Simulation summary

- subsurface interstitial N under the Si-terminated tetragonal MoSi2(112) surface, the most weakly bound atom of an adsorbed layer of 4.8 N atoms/nm² (4 per cell), with the others left on the surface, most stable site up to 2.15 Å deep: BEEF-vdW on rescaled rev-vdW-DF2 geometries (remark: the same calculation in rev-vdW-DF2 missed its lab check on pure metals) relative energy (on-surface nitrogen taken as zero) 1.64 eV
- β-ZrF4 (-111) facet, top Zr atom (originally bonded to 6 F) carrying 1 hfac (the surface has 1 F fewer), 1.80 nm^2 surface supercell: r²SCAN+rVV10 QTAIM charge of the Zr atom 2.87 e, Q_Bader(ligands, total) -0.65 e, outward atomic displacement of Zr 0.11 Å, minimum Zr-surface bond length 2.12 Å, remaining surface coordination of the Zr atom, ligands excluded 4
- orthorhombic Ru2Si (Pnma): DFT-PBEsol (remark: not checked against measurements) a-axis ρ₀λ figure of merit in the constant-mean-free-path approximation 15.2 ×10⁻¹⁶ Ω m², resistivity–mean free path product for transport along b, constant-λ approximation 9.47 ×10⁻¹⁶ Ω m², product of bulk resistivity and electron mean free path for current along c, with constant mean free path 14.2 ×10⁻¹⁶ Ω m², directionally averaged resistivity–mean free path product, constant-λ approximation 12.4 ×10⁻¹⁶ Ω m²
- gaseous (ethyldimethylamine)trihydridoaluminium (AlH3(NEtMe2)), N atom (bonded to 3 C and Al), gas phase, single molecule: r²SCAN+rVV10 smallest bonded N–C distance 1.48 Å, maximum bond distance r_max(N–C) 1.49 Å, d_N-Al 2.05 Å